formula & space group & theory & spectral width of the indefinite-permittivity range [eV] & average interband contribution to Im(ε) in the 800–2500 nm range \\
\hline
La3Co2 & R-3c & DFT-r2SCAN & 0.00 & 40 \\
PSeY$_{2}$ & I4$_{1}$/amd, tetragonal & DFT-r2SCAN & 0.00 & 6.1 \\
LaPd$_{2}$Si$_{2}$ & P4/nmm, tetragonal & DFT-r2SCAN & 0.00 & 31 \\
Ca$_{2}$NiZn$_{2}$ & C2/m, monoclinic & DFT-r2SCAN & 0.00 & 36 \\
Ge$_{2}$Pd$_{2}$Sr & P4/nmm, tetragonal & DFT-r2SCAN & 0.00 & 38 \\
AuHfN & I4/mmm, tetragonal & DFT-r2SCAN & 0.10 & 12 \\
YMg4Cu & Pmma & DFT-r2SCAN & 0.00 & 50 \\
AuMg$_{6}$Zn & I4/mmm, tetragonal & DFT-r2SCAN & 0.00 & 53 \\
CaMg5In6 & Immm & DFT-r2SCAN & 0.00 & 41 \\
CaMg3Rh & P21/m & DFT-r2SCAN & 0.00 & 41 \\
TaAgAu4 & P4/mmm & DFT-r2SCAN & 0.00 & 46 \\
Ag$_{2}$Ga$_{6}$Mg & P6/mmm, hexagonal & DFT-r2SCAN & 0.00 & 56 \\